Relaxed structures from a DFT study of interstitial Co inside the layer in free-standing monolayer InSe

They can include metastable forms and reference structures, such as a clean host or a free molecule. Learned potentials proposed many of the starting structures, and made any amorphous part.

A slab (CoIn72Se72, charge +2, net moment 3 μB), relaxed in r2SCAN+rVV10:
145
Lattice="24.0428 0 0 -12.0214 20.8217 0 0 0 21" pbc="T T F"
Se 4.021 2.321 7.827
Se 8.023 2.315 7.823
Se 12.02 2.315 7.823
Se 16.021 2.322 7.833
Se 0.012 2.369 7.824
Se 20.027 2.37 7.825
Se -2.002 5.795 7.834
Se 2.012 5.806 7.823
Se 6.016 5.789 7.823
Se 10.02 5.785 7.821
Se 14.025 5.789 7.823
Se 18.028 5.806 7.823
Se -4.003 9.259 7.824
Se 0 9.259 7.824
Se 4.005 9.257 7.82
Se 8.014 9.251 7.822
Se 12.025 9.25 7.821
Se 16.035 9.256 7.819
Se -6.003 12.724 7.822
Se -2.002 12.724 7.821
Se 2 12.723 7.822
Se 5.998 12.708 7.821
Se 10.021 12.713 7.831
Se 14.042 12.708 7.821
Se -8.003 16.191 7.832
Se -4.002 16.192 7.822
Se -0.002 16.192 7.822
Se 3.999 16.189 7.826
Se 7.974 16.159 7.824
Se 12.066 16.158 7.814
Se -9.962 19.648 7.823
Se 5.963 19.649 7.823
Se -5.986 19.661 7.821
Se -2.001 19.662 7.82
Se 1.985 19.662 7.82
Se 10.021 19.668 8.134
In 4.083 0.021 9.106
In 8.038 0.009 9.105
In 12.003 0.009 9.104
In 15.959 0.02 9.107
In 0.208 0.119 9.07
In 19.834 0.121 9.073
In -2.001 3.515 9.117
In 2.06 3.523 9.107
In 6.04 3.486 9.104
In 10.021 3.479 9.104
In 14.001 3.487 9.106
In 17.983 3.525 9.111
In 8.023 6.938 9.104
In 12.018 6.938 9.103
In -4.015 6.963 9.109
In 0.01 6.963 9.108
In 4.027 6.956 9.104
In 16.014 6.956 9.105
In -6.007 10.412 9.104
In -2.001 10.418 9.104
In 2.005 10.412 9.104
In 6.009 10.389 9.105
In 10.02 10.38 9.104
In 14.031 10.388 9.103
In 7.996 13.809 9.106
In 12.044 13.812 9.106
In -7.997 13.863 9.105
In -3.999 13.879 9.103
In -0.004 13.878 9.102
In 3.995 13.863 9.104
In 10.024 17.116 9.064
In -9.981 17.329 9.112
In -5.985 17.35 9.106
In 1.983 17.349 9.103
In 5.971 17.33 9.111
In -2.002 17.351 9.103
Co 10.024 19.666 10.548
In 4.089 0.023 11.894
In 8.039 0.009 11.892
In 12.002 0.008 11.892
In 15.952 0.021 11.894
In 0.234 0.134 11.917
In 19.805 0.135 11.92
In -2.002 3.515 11.895
In 2.065 3.528 11.894
In 6.041 3.487 11.892
In 10.021 3.479 11.892
In 13.999 3.488 11.895
In 17.978 3.53 11.898
In 8.023 6.939 11.892
In 12.017 6.938 11.891
In -4.014 6.965 11.895
In 0.011 6.965 11.894
In 4.028 6.958 11.892
In 16.013 6.957 11.893
In -6.007 10.413 11.891
In -2.001 10.419 11.891
In 2.004 10.413 11.891
In 6.009 10.39 11.893
In 10.02 10.379 11.893
In 14.031 10.389 11.891
In 7.994 13.805 11.893
In 12.045 13.808 11.893
In -7.997 13.863 11.891
In -3.999 13.879 11.889
In -0.005 13.878 11.888
In 3.994 13.864 11.89
In 10.022 17.085 11.912
In -9.982 17.328 11.891
In -5.984 17.349 11.892
In 1.982 17.348 11.89
In 5.97 17.329 11.889
In -2.002 17.351 11.89
Se 10.02 19.664 12.885
Se 4.025 2.323 13.173
Se 8.023 2.315 13.174
Se 12.017 2.314 13.175
Se 16.016 2.322 13.172
Se 0.02 2.372 13.181
Se 20.023 2.372 13.186
Se -2.001 5.799 13.172
Se 2.015 5.81 13.177
Se 6.017 5.79 13.174
Se 10.02 5.785 13.174
Se 14.023 5.791 13.175
Se 18.025 5.812 13.182
Se 8.014 9.25 13.175
Se 12.027 9.25 13.174
Se -4.003 9.264 13.174
Se 0 9.263 13.174
Se 4.005 9.259 13.177
Se 16.036 9.259 13.176
Se -6.001 12.724 13.173
Se -2.001 12.726 13.172
Se 1.998 12.724 13.171
Se 5.994 12.707 13.178
Se 10.02 12.71 13.168
Se 14.045 12.706 13.176
Se -8.002 16.189 13.167
Se -4 16.19 13.173
Se -0.003 16.19 13.171
Se 3.995 16.188 13.17
Se 7.975 16.157 13.176
Se 12.063 16.154 13.184
Se -9.957 19.649 13.179
Se 5.953 19.648 13.181
Se -5.982 19.66 13.178
Se -2.001 19.659 13.177
Se 1.98 19.658 13.178

A slab (CoIn72Se72, charge +2, net moment 1 μB), relaxed in r2SCAN+rVV10:
145
Lattice="24.0428 0 0 -12.0214 20.8217 0 0 0 21" pbc="T T F"
Se 4.03 2.326 7.814
Se 8.023 2.315 7.827
Se 12.018 2.314 7.826
Se 16.01 2.322 7.811
Se -2.003 5.798 7.817
Se 2.012 5.808 7.817
Se 6.016 5.79 7.828
Se 10.02 5.786 7.825
Se 14.024 5.789 7.828
Se 18.028 5.803 7.815
Se -4.006 9.256 7.828
Se -0.001 9.256 7.828
Se 4.007 9.259 7.826
Se 8.013 9.252 7.826
Se 12.025 9.252 7.827
Se 16.031 9.257 7.826
Se -6.008 12.724 7.828
Se -2.004 12.723 7.826
Se 2 12.722 7.828
Se 5.999 12.714 7.818
Se 10.018 12.705 7.811
Se 14.038 12.714 7.816
Se -8.001 16.187 7.818
Se -4.005 16.192 7.828
Se -0.004 16.191 7.829
Se 3.989 16.183 7.816
Se -5.986 19.66 7.819
Se -2 19.661 7.826
Se 1.987 19.659 7.82
Se 20.016 2.345 7.886
Se 0.027 2.362 7.861
Se 7.984 16.164 7.864
Se 12.039 16.167 7.885
Se -9.958 19.659 7.851
Se 5.961 19.653 7.855
Se 10.042 19.689 8.013
In 4.095 0.036 9.108
In 8.036 0.007 9.106
In 12.009 0.006 9.106
In 15.951 0.035 9.109
In 19.915 0.045 9.061
In 0.155 0.081 9.065
In -1.997 3.528 9.114
In 2.082 3.53 9.109
In 6.039 3.486 9.105
In 10.021 3.479 9.107
In 14.002 3.484 9.105
In 17.955 3.526 9.11
In 8.023 6.94 9.107
In 12.018 6.94 9.107
In -4.014 6.954 9.105
In 0.007 6.956 9.106
In 4.023 6.956 9.106
In 16.018 6.952 9.105
In -6.009 10.411 9.106
In -2.004 10.416 9.107
In 2.003 10.411 9.106
In 6.01 10.398 9.106
In 10.019 10.386 9.105
In 14.029 10.398 9.106
In 8.007 13.797 9.109
In 12.03 13.792 9.111
In -8.005 13.867 9.106
In -4.002 13.878 9.107
In -0.005 13.877 9.107
In 3.996 13.866 9.106
In 10.003 17.242 9.06
In -9.963 17.329 9.115
In -5.993 17.349 9.106
In 1.985 17.348 9.107
In 5.953 17.321 9.114
In -2.004 17.35 9.106
Co 10.016 19.663 10.501
In 4.096 0.036 11.891
In 8.035 0.007 11.894
In 12.008 0.006 11.894
In 15.951 0.035 11.892
In 19.915 0.044 11.938
In 0.155 0.082 11.936
In -1.997 3.527 11.885
In 2.083 3.53 11.891
In 6.039 3.486 11.895
In 10.021 3.479 11.894
In 14.002 3.484 11.895
In 17.955 3.526 11.889
In 8.023 6.94 11.894
In 12.018 6.94 11.894
In -4.014 6.955 11.894
In 0.007 6.955 11.894
In 4.023 6.956 11.894
In 16.019 6.952 11.894
In -6.009 10.412 11.893
In -2.003 10.416 11.893
In 2.002 10.41 11.893
In 6.01 10.398 11.894
In 10.019 10.386 11.895
In 14.029 10.398 11.895
In 8.007 13.798 11.891
In 12.03 13.792 11.89
In -8.005 13.867 11.894
In -4.002 13.878 11.893
In -0.006 13.877 11.893
In 3.996 13.866 11.894
In 10.004 17.243 11.939
In -9.963 17.329 11.886
In -5.992 17.349 11.894
In 1.985 17.348 11.894
In 5.953 17.32 11.887
In -2.004 17.35 11.893
Se 10.042 19.689 12.987
Se 20.016 2.345 13.113
Se 0.028 2.363 13.139
Se 7.985 16.164 13.135
Se 12.04 16.167 13.115
Se -9.957 19.659 13.149
Se 5.961 19.653 13.146
Se 4.03 2.325 13.187
Se 8.023 2.314 13.173
Se 12.018 2.314 13.174
Se 16.01 2.323 13.189
Se -2.003 5.798 13.183
Se 2.012 5.808 13.183
Se 6.016 5.791 13.173
Se 10.02 5.786 13.175
Se 14.024 5.789 13.172
Se 18.029 5.803 13.185
Se -4.006 9.256 13.171
Se -0.001 9.256 13.172
Se 4.007 9.26 13.174
Se 8.013 9.252 13.174
Se 12.025 9.252 13.173
Se 16.032 9.257 13.173
Se -6.007 12.724 13.171
Se -2.004 12.723 13.174
Se 1.999 12.722 13.171
Se 5.999 12.715 13.181
Se 10.017 12.705 13.189
Se 14.038 12.714 13.184
Se -8 16.187 13.182
Se -4.004 16.191 13.172
Se -0.004 16.191 13.172
Se 3.989 16.183 13.185
Se -5.986 19.659 13.181
Se -2 19.661 13.174
Se 1.987 19.659 13.181

A slab (CoIn72Se72, net moment 1 μB), relaxed in r2SCAN+rVV10:
145
Lattice="24.0428 0 0 -12.0214 20.8217 0 0 0 21" pbc="T T F"
Se 10.016 19.665 7.563
Se 4.016 2.318 7.818
Se 8.016 2.313 7.833
Se 12.021 2.313 7.834
Se 16.021 2.318 7.818
Se -2.003 5.776 7.824
Se 2.002 5.779 7.833
Se 6.011 5.785 7.834
Se 10.018 5.784 7.832
Se 14.026 5.784 7.834
Se 18.035 5.779 7.833
Se -4.007 9.25 7.835
Se 0.001 9.251 7.835
Se 4.008 9.254 7.832
Se 8.014 9.254 7.833
Se 12.023 9.253 7.833
Se 16.029 9.254 7.832
Se -6.013 12.726 7.834
Se -2.003 12.725 7.831
Se 2.007 12.726 7.834
Se 6.014 12.728 7.833
Se 10.018 12.715 7.818
Se 14.022 12.729 7.833
Se -8.021 16.199 7.823
Se -4.009 16.197 7.834
Se 0.004 16.197 7.835
Se 4.015 16.199 7.825
Se -6.016 19.666 7.834
Se -2.003 19.665 7.832
Se 2.009 19.666 7.833
Se 0.008 2.297 7.865
Se 20.029 2.297 7.865
Se 8.034 16.197 7.865
Se 12.003 16.198 7.865
Se -10.03 19.681 7.864
Se 6.024 19.68 7.865
In 4.011 0.016 9.11
In 8.013 -0.001 9.107
In 12.024 -0.002 9.107
In 16.025 0.016 9.11
In -2.003 3.467 9.114
In 2.021 3.467 9.11
In 6.013 3.471 9.107
In 10.019 3.471 9.108
In 14.025 3.471 9.107
In 18.016 3.466 9.111
In -4.001 6.933 9.107
In -0.005 6.934 9.107
In 4.005 6.94 9.107
In 8.015 6.94 9.108
In 12.022 6.94 9.108
In 16.032 6.94 9.107
In -6.01 10.411 9.107
In -2.003 10.411 9.107
In 2.004 10.411 9.107
In 6.01 10.413 9.107
In 10.018 10.409 9.107
In 14.026 10.413 9.107
In -8.017 13.89 9.106
In -4.007 13.881 9.107
In 0 13.881 9.107
In 4.011 13.889 9.107
In 8.026 13.868 9.11
In 12.01 13.869 9.11
In -10.021 17.354 9.113
In -6.019 17.35 9.107
In -2.003 17.352 9.108
In 2.013 17.35 9.107
In 6.016 17.354 9.114
In 10.019 17.466 9.057
In 8.114 20.766 9.057
In 11.922 20.766 9.057
Co 10.019 19.665 10.501
In 4.012 0.016 11.89
In 8.013 -0.002 11.892
In 12.023 -0.002 11.893
In 16.024 0.016 11.89
In -2.003 3.466 11.887
In 2.022 3.467 11.89
In 6.013 3.471 11.893
In 10.019 3.471 11.892
In 14.025 3.471 11.893
In 18.016 3.466 11.891
In -4.001 6.933 11.893
In -0.005 6.934 11.893
In 4.005 6.94 11.892
In 8.015 6.941 11.892
In 12.022 6.941 11.892
In 16.032 6.94 11.893
In -6.011 10.411 11.891
In -2.003 10.411 11.892
In 2.004 10.411 11.892
In 6.01 10.414 11.892
In 10.018 10.41 11.893
In 14.026 10.413 11.892
In -8.017 13.89 11.892
In -4.007 13.881 11.892
In 0 13.881 11.892
In 4.011 13.889 11.893
In 8.026 13.868 11.89
In 12.01 13.869 11.89
In -6.019 17.35 11.893
In -10.021 17.354 11.886
In -2.003 17.351 11.892
In 2.013 17.35 11.893
In 6.015 17.353 11.887
In 10.018 17.465 11.943
In 8.112 20.763 11.943
In 11.923 20.764 11.944
Se 0.009 2.296 13.135
Se 20.029 2.295 13.136
Se 8.034 16.197 13.136
Se 12.003 16.197 13.135
Se -10.029 19.68 13.136
Se 6.022 19.68 13.137
Se 4.016 2.318 13.182
Se 8.016 2.313 13.167
Se 12.021 2.313 13.167
Se 16.021 2.318 13.183
Se -2.003 5.776 13.177
Se 2.002 5.78 13.167
Se 6.011 5.785 13.166
Se 10.018 5.784 13.168
Se 14.026 5.785 13.167
Se 18.035 5.779 13.167
Se -4.007 9.251 13.164
Se 0 9.251 13.164
Se 4.008 9.254 13.167
Se 8.014 9.254 13.166
Se 12.023 9.254 13.167
Se 16.029 9.254 13.168
Se -6.013 12.726 13.164
Se -2.003 12.724 13.168
Se 2.007 12.726 13.164
Se 6.013 12.728 13.167
Se 10.018 12.715 13.182
Se 14.022 12.729 13.166
Se -8.02 16.199 13.176
Se -4.009 16.196 13.164
Se 0.003 16.196 13.165
Se 4.014 16.198 13.176
Se -6.016 19.665 13.166
Se -2.004 19.665 13.167
Se 2.009 19.665 13.167
Se 10.017 19.666 13.437

A slab (CoIn72Se72, net moment 1 μB), relaxed in r2SCAN+rVV10:
145
Lattice="24.0428 0 0 -12.0214 20.8217 0 0 0 21" pbc="T T F"
Se 10.054 19.641 7.364
Se 4.028 2.323 7.585
Se 8.021 2.312 7.611
Se 12.023 2.31 7.607
Se 16.021 2.317 7.569
Se 0.024 2.399 7.567
Se -2.009 5.805 7.571
Se 2.013 5.804 7.596
Se 6.015 5.787 7.611
Se 10.022 5.781 7.611
Se 14.028 5.783 7.607
Se 18.035 5.782 7.594
Se 8.013 9.247 7.612
Se 12.025 9.248 7.612
Se -4.014 9.262 7.602
Se -0.003 9.26 7.599
Se 4.007 9.253 7.603
Se 16.028 9.252 7.606
Se -6.023 12.735 7.608
Se -2.013 12.729 7.601
Se 1.996 12.723 7.599
Se 5.997 12.704 7.597
Se 10.019 12.7 7.587
Se 14.022 12.72 7.61
Se 7.952 16.128 7.568
Se -8.045 16.212 7.607
Se -4.023 16.199 7.609
Se -0.011 16.195 7.602
Se 3.986 16.188 7.572
Se -6.01 19.668 7.609
Se -2.003 19.666 7.606
Se 2.006 19.661 7.593
Se 20.038 2.298 7.65
Se 11.997 16.172 7.659
Se -10.014 19.696 7.659
Se 6.025 19.67 7.652
In -0.038 0.095 8.763
In 9.918 17.333 8.762
In 8.103 20.771 8.818
In 4.036 0.031 8.896
In 8.018 -0.002 8.887
In 16.011 0.023 8.874
In -1.997 3.512 8.878
In 2.049 3.5 8.875
In 6.02 3.474 8.884
In 10.024 3.468 8.886
In 14.031 3.466 8.876
In 18.003 3.473 8.874
In -4.007 6.946 8.871
In -0.006 6.944 8.868
In 4.013 6.948 8.887
In 8.02 6.936 8.889
In 12.026 6.935 8.887
In 16.035 6.938 8.88
In -6.016 10.418 8.88
In -2.008 10.415 8.876
In 2.002 10.411 8.877
In 6.006 10.4 8.887
In 10.019 10.399 8.885
In 14.028 10.407 8.888
In 8.01 13.825 8.877
In 12.009 13.838 8.898
In -4.015 13.885 8.881
In -0.007 13.881 8.876
In 4 13.883 8.869
In 16.017 13.896 8.884
In 1.999 17.348 8.871
In 5.979 17.323 8.879
In -6.031 17.353 8.884
In -2.013 17.351 8.88
In 14.004 17.363 8.917
In 0.005 20.816 8.879
Co 10.13 19.597 9.934
In 16.057 0.013 11.649
In 18.034 3.438 11.649
In -1.985 3.468 11.65
In 3.986 0.014 11.673
In 2.003 3.433 11.654
In 6.01 3.467 11.67
In 10.023 3.466 11.671
In 14.039 3.461 11.664
In -3.998 6.928 11.658
In -0.005 6.931 11.655
In 4.003 6.933 11.671
In 8.017 6.938 11.673
In 12.027 6.937 11.671
In 16.042 6.929 11.666
In -6.01 10.409 11.664
In -2.003 10.409 11.661
In 2.006 10.409 11.661
In 6.014 10.417 11.672
In 10.02 10.412 11.672
In 14.026 10.416 11.674
In -8.018 13.887 11.671
In -4.009 13.881 11.666
In 0.001 13.881 11.661
In 4.012 13.888 11.656
In 8.045 13.899 11.656
In 11.998 13.892 11.675
In -10.013 17.347 11.69
In 2.018 17.349 11.658
In 6.021 17.335 11.651
In -6.019 17.351 11.67
In -2.002 17.351 11.664
In -4.012 20.817 11.673
In 0.016 20.814 11.666
In 10.058 17.702 11.806
In 8.333 20.639 11.779
In 11.733 20.607 11.806
Se 20.059 2.249 12.842
Se 6.079 19.677 12.841
Se -0.007 2.235 12.859
Se 8.016 2.311 12.943
Se 12.032 2.308 12.937
Se -1.999 5.774 12.94
Se 1.992 5.758 12.923
Se 6.011 5.781 12.944
Se 10.022 5.78 12.946
Se 14.034 5.776 12.938
Se 18.048 5.757 12.928
Se -4.006 9.245 12.932
Se 0.002 9.247 12.93
Se 16.032 9.247 12.939
Se 4.007 9.253 12.941
Se 8.015 9.254 12.945
Se 12.024 9.251 12.945
Se -6.013 12.722 12.939
Se -2.002 12.723 12.937
Se 2.01 12.725 12.93
Se 6.026 12.745 12.925
Se 14.016 12.736 12.942
Se -4.008 16.197 12.938
Se 0.008 16.197 12.931
Se 4.016 16.194 12.94
Se 8.077 16.237 12.863
Se 11.986 16.224 12.904
Se -10.063 19.681 12.9
Se -6.027 19.667 12.942
Se -1.997 19.664 12.938
Se 2.034 19.663 12.929
Se 4.009 2.319 12.955
Se 16.036 2.308 12.951
Se 10.013 12.719 12.957
Se -8.01 16.191 12.961
Se 9.983 19.682 13.636

A slab (CoIn72Se72, net moment 1 μB), relaxed in r2SCAN+rVV10:
145
Lattice="24.0428 0 0 -12.0214 20.8217 0 0 0 21" pbc="T T F"
Se 8.015 2.314 7.828
Se 12.025 2.313 7.829
Se 16.041 2.309 7.848
Se 20.044 2.348 7.784
Se -0.003 2.353 7.782
Se -2.001 5.79 7.845
Se 2.01 5.798 7.823
Se 6.012 5.782 7.829
Se 10.02 5.782 7.83
Se 14.028 5.782 7.829
Se 18.032 5.796 7.824
Se -4.005 9.262 7.828
Se 0.002 9.262 7.829
Se 4.008 9.255 7.83
Se 8.017 9.252 7.829
Se 12.023 9.252 7.828
Se 16.033 9.254 7.83
Se -6.008 12.728 7.828
Se -2.002 12.729 7.831
Se 2.004 12.728 7.829
Se 6.004 12.71 7.822
Se 14.036 12.71 7.823
Se -4.006 16.196 7.829
Se 0.002 16.196 7.829
Se 7.978 16.168 7.756
Se 12.058 16.169 7.757
Se -10.006 19.651 7.788
Se -6.003 19.666 7.825
Se -2.001 19.666 7.832
Se 2.002 19.665 7.825
Se 6.005 19.651 7.788
Se 3.999 2.309 7.851
Se 10.02 12.731 7.858
Se -8.023 16.201 7.855
Se 4.018 16.199 7.852
Se 10.025 19.649 8.125
In 8.017 0.001 9.106
In 12.025 0.001 9.105
In 0.147 0.107 9.131
In 19.899 0.1 9.132
In -2.002 3.466 9.104
In 1.993 3.489 9.103
In 6.014 3.47 9.106
In 10.02 3.469 9.105
In 14.027 3.47 9.106
In 18.048 3.486 9.102
In 4.012 6.944 9.106
In 8.016 6.939 9.105
In 12.024 6.939 9.105
In 16.029 6.943 9.105
In -4.011 6.952 9.106
In 0.009 6.951 9.106
In -6.009 10.416 9.105
In -2.002 10.417 9.106
In 2.006 10.415 9.106
In 6.013 10.406 9.106
In 10.02 10.405 9.108
In 14.028 10.406 9.106
In -4.006 13.884 9.106
In 0.003 13.884 9.106
In 4.011 13.874 9.107
In 7.994 13.888 9.105
In 12.045 13.889 9.105
In 16.028 13.875 9.107
In 10.016 17.08 9.125
In -6.006 17.356 9.107
In -2.002 17.351 9.106
In 2.003 17.355 9.107
In 6.043 17.359 9.105
In 13.993 17.36 9.105
In -8.016 20.801 9.103
In 4.015 20.803 9.103
Co 10.025 19.393 10.498
In 8.016 0.001 11.89
In 12.024 0 11.89
In 0.144 0.101 11.865
In 19.899 0.1 11.867
In -2.001 3.464 11.892
In 1.992 3.488 11.893
In 6.014 3.47 11.889
In 10.02 3.468 11.89
In 14.027 3.47 11.889
In 18.048 3.487 11.892
In 4.012 6.944 11.89
In 8.016 6.939 11.89
In 12.024 6.939 11.89
In 16.029 6.943 11.89
In -4.01 6.951 11.89
In 0.009 6.951 11.89
In -6.009 10.416 11.891
In -2.001 10.416 11.891
In 2.006 10.415 11.891
In 6.013 10.406 11.891
In 10.02 10.405 11.89
In 14.028 10.406 11.891
In -4.006 13.884 11.891
In 0.003 13.884 11.891
In 4.012 13.875 11.891
In 7.995 13.89 11.895
In 12.045 13.889 11.895
In 16.029 13.875 11.891
In 10.022 17.081 11.868
In -6.005 17.356 11.89
In -2.002 17.351 11.891
In 2.003 17.355 11.89
In 6.045 17.358 11.894
In 13.994 17.359 11.895
In -8.016 20.801 11.893
In 4.014 20.803 11.893
Se 10.022 19.648 12.872
Se 3.999 2.309 13.145
Se 16.041 2.31 13.146
Se 10.02 12.731 13.141
Se -8.022 16.2 13.144
Se 4.018 16.199 13.145
Se 8.016 2.314 13.167
Se 12.025 2.314 13.166
Se -0.003 2.35 13.212
Se 20.043 2.35 13.212
Se -2.001 5.79 13.15
Se 2.01 5.798 13.172
Se 6.012 5.782 13.166
Se 10.02 5.782 13.165
Se 14.028 5.782 13.166
Se 18.032 5.797 13.171
Se -4.004 9.261 13.168
Se 0.002 9.261 13.168
Se 4.008 9.254 13.166
Se 8.017 9.251 13.168
Se 12.024 9.251 13.168
Se 16.033 9.254 13.166
Se -6.007 12.728 13.169
Se -2.001 12.729 13.166
Se 2.004 12.728 13.168
Se 6.004 12.71 13.175
Se 14.036 12.709 13.175
Se -4.006 16.196 13.169
Se 0.003 16.196 13.168
Se 7.982 16.17 13.242
Se 12.059 16.169 13.244
Se -10.006 19.652 13.209
Se -6.003 19.666 13.172
Se -2.001 19.666 13.164
Se 2.001 19.665 13.171
Se 6.003 19.651 13.208

A slab (CoIn72Se72, net moment 3 μB), relaxed in r2SCAN+rVV10:
145
Lattice="24.0428 0 0 -12.0214 20.8217 0 0 0 21" pbc="T T F"
Se 9.952 19.627 7.498
Se 0.013 2.327 8.033
Se 16.021 2.316 8.025
Se 14.025 5.785 8.045
Se 18.037 5.783 8.034
Se -4.003 9.255 8.045
Se 12.023 9.254 8.046
Se 16.032 9.256 8.042
Se -6.008 12.728 8.045
Se 6.013 12.724 8.049
Se 10.016 12.717 8.026
Se 14.027 12.728 8.035
Se 3.995 16.187 8.028
Se 8.007 16.183 8.037
Se -10 19.67 8.035
Se 2.005 19.668 8.048
Se 6 19.665 8.04
Se 3.997 2.309 8.105
Se 8.007 2.315 8.066
Se 12.017 2.315 8.052
Se 20.048 2.315 8.081
Se -1.996 5.783 8.058
Se 2.004 5.766 8.083
Se 6.008 5.777 8.066
Se 10.016 5.783 8.054
Se 0.004 9.25 8.057
Se 4.007 9.249 8.057
Se 8.013 9.249 8.052
Se -2.003 12.725 8.05
Se 2.003 12.72 8.051
Se -8.011 16.202 8.058
Se -4.009 16.2 8.056
Se -0.004 16.197 8.05
Se 12.028 16.202 8.079
Se -6.025 19.674 8.082
Se -2.008 19.668 8.057
In 10.005 17.518 9.126
In 8.157 20.726 9.128
In 11.913 20.76 9.132
In 8.011 0.001 9.34
In 12.021 0 9.325
In 16.029 0.014 9.316
In -1.975 3.469 9.336
In 10.015 3.471 9.333
In 14.025 3.471 9.318
In 18.014 3.471 9.312
In -4.007 6.94 9.319
In 0.005 6.94 9.342
In 4.006 6.937 9.341
In 8.013 6.938 9.333
In 12.022 6.941 9.322
In 16.034 6.94 9.314
In -6.007 10.413 9.317
In -2.001 10.411 9.325
In 2.005 10.409 9.331
In 6.01 10.41 9.326
In 10.018 10.41 9.319
In 14.028 10.416 9.315
In -8.015 13.882 9.319
In -4.007 13.884 9.325
In 0 13.882 9.325
In 4.007 13.881 9.318
In 8.026 13.875 9.317
In 12.013 13.865 9.312
In 5.999 17.344 9.294
In -10.006 17.376 9.334
In -6.009 17.356 9.341
In -2.005 17.354 9.331
In 2.003 17.351 9.318
In 3.986 -0.001 9.384
In 1.991 3.451 9.385
In 6.011 3.471 9.355
Co 10.094 19.701 10.713
In 8.032 0.002 12.125
In 12.033 0.002 12.11
In 16.031 0.017 12.096
In 0.281 0.169 12.065
In -1.962 3.484 12.116
In 6.014 3.473 12.138
In 10.02 3.473 12.118
In 14.027 3.472 12.105
In 18.01 3.484 12.088
In -4.007 6.949 12.103
In 8.017 6.941 12.118
In 12.023 6.942 12.107
In 16.033 6.942 12.1
In 0.004 6.95 12.128
In 4.018 6.955 12.125
In -6.007 10.414 12.102
In -2.001 10.415 12.11
In 2.008 10.415 12.116
In 6.017 10.42 12.111
In 10.02 10.411 12.105
In 14.029 10.413 12.101
In -8.008 13.878 12.103
In -4.003 13.882 12.11
In 0.004 13.884 12.11
In 4.01 13.886 12.103
In 8.029 13.874 12.098
In 12.022 13.854 12.088
In 5.996 17.343 12.071
In -9.988 17.381 12.114
In -6.001 17.351 12.127
In -1.998 17.354 12.116
In 2.009 17.352 12.103
In 9.996 17.383 12.077
In 8.04 20.787 12.076
In 1.993 3.49 12.171
In -8.002 20.804 12.17
Se 20.034 2.289 13.295
Se 8.018 16.213 13.345
Se 11.999 16.204 13.295
Se 6.033 19.661 13.339
Se 10.163 19.745 13.331
Se 4.012 2.317 13.416
Se 8.025 2.315 13.404
Se 12.029 2.315 13.385
Se 16.031 2.318 13.388
Se -2.014 5.799 13.389
Se 2.016 5.823 13.415
Se 6.018 5.793 13.404
Se 10.025 5.788 13.39
Se 14.03 5.786 13.377
Se 18.035 5.783 13.38
Se -4.008 9.259 13.382
Se 0.001 9.268 13.395
Se 4.018 9.273 13.395
Se 8.019 9.26 13.386
Se 12.026 9.257 13.378
Se 16.031 9.255 13.375
Se -6.008 12.722 13.382
Se -1.999 12.728 13.385
Se 2.011 12.733 13.385
Se 6.021 12.74 13.379
Se 10.022 12.724 13.388
Se 14.026 12.726 13.381
Se -8.009 16.18 13.389
Se -3.995 16.19 13.394
Se 0.01 16.198 13.384
Se 4.014 16.199 13.381
Se -5.971 19.657 13.415
Se -1.982 19.665 13.394
Se 2.024 19.667 13.379
Se -0.009 2.404 13.502
Se -9.949 19.615 13.496
